DFT results

Q: What does PBEsol give for CaSrHf2O6 [Amm2] (remark: doubtful: it includes the strain energy of another functional's geometry)?
A: The ΔEf is -3.32 eV atom⁻¹.